Computed values

With DFT (r2SCAN), we obtain for an O atom (bonded to 3 In and 1 Zn; 3.76 Å from the defect) at an O vacancy (charge +2; the missing O was bonded to 3 In and 1 Zn; nearest metals Zn at 2.0 Å, In at 2.4 Å, In at 2.5 Å, In at 2.6 Å and In at 3.3 Å) in amorphous ternary oxide containing indium and zinc in a mole ratio of 2 to 1 (remark: not checked against measurements; a learned potential made the glass; without the cell's charged background, about 0.2 eV higher per unit of positive charge; with the core hole its sign may differ) an initial-state O 1s core-level binding energy shift relative to the O average in the defect-free film of 0.66 eV and a defect-induced initial-state shift in the O 1s binding energy of the same atom of 0.23 eV. Calculations on the etch step *SnF2 + HCl(g) → *SnF2-Cl + H (on 1 O) (HCl splitting its H-Cl bond) on rutile SnO2(110) fluorinated to 4.7 terminal F and 4.7 bridging F per nm² (site Sn initially bonded to O at 2.02, 2.02, 2.03, 2.03 Å and F at 2.08, 2.08 Å, 1.29 nm² cell) with r2SCAN+rVV10 (remark: not checked against measurements; sensitive to the slab's thickness) yield a TS energy relative to isolated reactants of 0.98 eV and a reverse barrier of 0.04 eV. Calculations on the Si–H complex (Si_Ga–H_i) in zinc-blende GaP (No. 216) (charge 0, C3v symmetry, local vibrational mode: the highest of 4, mainly a stretch of Si-H) with DFT (r2SCAN) yield a Δω_harm (H→D at the defect) of -518.0 cm^-1, a harmonic H/D frequency ratio with the defect's H replaced by D of 1.396 and a Δω_harm (²⁸Si→³⁰Si at defect Si) of -1.5 cm^-1. With harmonic transition-state theory on rev-vdW-DF2, we obtain for the reaction IrCp(CO)* → Ir(Cp)* + CO* on Ir(211) (remark: this method missed its lab check on barriers; an adsorbate's ring lies on the surface, and has nearly left its metal) a log₁₀ of the forward rate constant kf (s⁻¹) at 200 °C of 7.0, a log₁₀ of the forward rate constant kf (s⁻¹) at 300 °C of 8.1 and a log₁₀ of the forward rate constant kf (s⁻¹) at 400 °C of 8.8. With r2SCAN on HSE06 geometries, we obtain for a Zn atom occupying a Ge lattice site (ZnGe) in rutile GeO2 (No. 136) (charge -1, spin 1/2, about D2h symmetry, nucleus: O with 3 Ge at 1.87 to 1.91 Å, 4.43 Å from the atom with the most spin, mean of 8 alike) a ¹⁷O NQCC of 7.63 MHz and a net unpaired spin inside the atomic Voronoi polyhedron of 0.017 electrons. With r2SCAN+rVV10//rev-vdW-DF2, we obtain for the reaction SiHF* → SiH* + F* on Si-terminated ZrSi2(021) (axes c < a < b) (remark: the same calculation in rev-vdW-DF2 missed its lab check; the barrier may be too low, as DFT didn't follow the whole path) a barrier height from the adsorbed reactant to the transition state of 0.66 eV. With rev-vdW-DF2 on r2SCAN+rVV10 geometries, we obtain for single Pb atom on free-standing monolayer 1H-MoSe2 with a single Mo vacancy (remark: not checked against measurements; a trap on the path costs more to leave; leaving the opening costs more) an Eb for penetration through the sheet, from the landing site of 0.92 eV. Calculations on a Re atom occupying a Ga lattice site (ReGa) in AlGaSb2 (No. 115) (ordered phase of the alloy) with r2SCAN+rVV10 with HSE06 band edges (remark: spin-orbit coupling matters here, and is left out; less sure for a partly filled d or f shell) yield a (+/0) defect level above the top of the valence band of 0.23 eV and a (+/0) defect level below the bottom of the conduction band of 0.86 eV.